First-principles data

Within PBEsol, a 6-atom titanium cluster adsorbed on the α-cristobalite SiO2(101) surface bearing 2.4 trimethylsiloxy and 2.4 OH groups per nm² (minimum-energy configuration found, non-reacted with the surface) (remark: the same calculation in r2SCAN+rVV10 missed its lab check; may include a change of the surface itself; an atom lies within the surface; a much lower form may have been missed; rests on an intact structure that is metastable against reacting with the surface; the flat form may be barely stable, or a saddle; the heaped form may be barely stable, or a saddle; the flat form isn't level) is found to have a formation energy per atom relative to the bulk metal of 2.31 eV and an average binding energy per atom of the supported cluster, free-atom reference (positive = bound) of 3.52 eV.

a 5-atom rhenium nucleus on the clean monoclinic HfO2(-111) surface (minimum-energy configuration found, non-reacted with the surface) was studied in PBEsol (remark: the same calculation in r2SCAN+rVV10 missed its lab check), where its formation energy per atom relative to the bulk metal equals 2.85 eV and its average binding energy per atom of the supported cluster, free-atom reference (positive = bound) equals 5.93 eV.